Simulation summary

Q: What does MS2 give for Ti2AlC [R3m]?
A: The formation energy is -0.72 eV per atom.

Task: estimate the PBE0 result for Zn2SiO4 [I-42m] (+1% uniaxial strain along [001], other dimensions held).
Answer: calculated band gap 5.27 eV
In the lab, unstrained Zn2SiO4 (willemite, R-3) shows a band gap of 5.4 eV.

Q: What does r2SCAN give for V3Ru2Ir [C2/m] (on the lattice of V3Co2Ir)?
A: The density of states within about 0.2 eV of the Fermi level is 1.098 states/eV per atom.

Task: estimate the HISS result for SrRu2GeAs [I4mm] (under biaxial strain of +3% in the (001) plane, other dimensions fixed).
Answer: density of states within about 0.2 eV of the Fermi level 0.339 states/eV per atom, energy relative to the unstrained cell 31.41 meV/atom and mean in-plane stress, positive in tension 8.363 GPa

Task: estimate the Stillinger-Weber (force field) result for Cd2ZnSe2Te [P3m1].
Answer: elastic constant C44 26.56 GPa, Poisson's ratio (Hill average) 0.279, longitudinal speed of sound in a polycrystal 4.004 km/s, transverse speed of sound in a polycrystal 2.216 km/s and elastic Debye temperature 242.2 K

Q: What does r2SCAN give for MgCuO2 [Cmme]?
A: The density of states within about 0.2 eV of the Fermi level is 0.253 states/eV per atom.

Task: estimate the LDA result for indium antimonide (+4.5% (111) biaxial strain).
Answer: calculated band gap 0.00 eV
Experiment gives unstrained InSb (F-43m) a band gap of 0.17 eV (298 K).

Task: estimate the r²SCAN+rVV10 result for ZrRu2N3 [P4/mmm].
Answer: formation energy -0.29 eV per atom

Task: estimate the LMBJ result for aluminum tetraoxycarbide [Cmc2_1] (under uniaxial strain of +2% in the [010] direction, other dimensions fixed).
Answer: calculated band gap 5.70 eV

Q: What does PBEsol give for Ba2Bi2O2Te2S [C2/m] (remark: doubtful)?
A: The static dielectric constant is 36.9.

Q: What does PBEsol give for Pd2AgCu3 [P4/mmm]?
A: The elastic constant C33 is 192.0 GPa, the elastic constant C44 is 104.1 GPa and the Poisson's ratio (Hill average) is 0.371.

Task: estimate the r2SCAN result for HgCd2S2Se [R3m].
Answer: lowest optical phonon at the zone centre (negative if imaginary) 24.26 cm⁻¹

Task: estimate the SCAN+rVV10 result for carbon tetrachloride [I-42m].
Answer: formation energy -0.32 eV per atom

Q: What does r2SCAN give for MoTa2VC2 [Pm]?
A: The electron-phonon coupling constant λ is 0.348 and the electrons' mean free path at 300 K is 6.969 nm.

Q: What does OFR2 give for LaCu2Ag3 [P6/mmm] (on the lattice of LaPt2Ag3)?
A: The density of states within about 0.2 eV of the Fermi level is 0.524 states/eV per atom.

Q: What does PBEsol give for InNiCu2Sn8 [I4/mmm]?
A: The density of states within about 0.4 eV of the Fermi level is 0.473 states/eV per atom.

Q: What does PBEsol give for La2Ru2GeSi [P4mm] (P = 2 GPa)?
A: The density of states within about 0.2 eV of the Fermi level is 0.754 states/eV per atom.

Q: What does SG4 give for lithium zinc bromide [P-42m]?
A: The formation energy is -1.27 eV per atom.

Task: estimate the PBEsol result for Pb5SSe3Te [R3m].
Answer: calculated smallest direct gap 0.278 eV

Q: What does PET-MAD-S 1.6 (machine-learned potential) give for BeAg2GeS4 [I-4]?
A: The lowest optical phonon at the zone centre (negative if imaginary) is 39.36 cm⁻¹.

Task: estimate the r2SCAN result for Sb2AlP2As [P-3m1].
Answer: formation energy 0.03 eV per atom

Task: estimate the PBEsol result for HfZr3Cu2 [P4mm].
Answer: formation energy -0.14 eV per atom

Task: estimate the r²SCAN+rVV10+SOC result for CsBa2F5 [I4/mmm].
Answer: volume 21.0 Å³ per atom

Q: What does WC give for TiCu7 [Fm-3m]?
A: The magnetic moment is 0.09 μB per atom.